Simulation summary

Formula  Space group  System  Method  Result
SrZrPI  #160  (11-20) surface, film thickness 8.1 Å  r2SCAN  mean distance to the nearest neighbour 2.738 Å; distance between the film's outermost nuclei 7.138 Å; shortest distance between two atoms 2.486 Å
Ta7Ir6  #166  -  r2SCAN+SOC  density of states within about 0.4 eV of the Fermi level 0.751 states/eV per atom